Computed values

Crystal; Space group; System; Theory; Remark; Specific surface energy [J/m²]
Te; Pm-3m; (111) surface, 14.5 Å film; DFT-LDA; -; 0.50
C₇Si (11-20) surface; P3m1, trigonal; 4.0 Å film; PET-OMAD-S (machine-learned potential); -; 2.45
Li2O; Fm-3m; (111) surface, 16.0 Å film; GGA-PBEsol; doubtful: it includes the strain energy of another functional's geometry; 0.63
KYS₂ (11-20) surface; R-3m, rhombohedral; 6.1 Å film; r2SCAN+D3(BJ); -; 0.98
Ni3In2Sb2; C2/m; (001) surface, 9.9 Å film; DFT-LDA; doubtful: it includes the strain energy of another functional's geometry; 0.88
Ga₂AlP₂Sb (11-20) surface; P3m1, trigonal; 4.0 Å film; GGA-PBEsol; -; 0.56
HfTiN2; P4/mmm; (110) surface, 4.3 Å film; r²SCAN; doubtful: it includes the strain energy of another functional's geometry; 1.49
YSc₄N₅ (110) surface; I4/m, tetragonal; 15.3 Å film; GGA-PBEsol; -; 1.97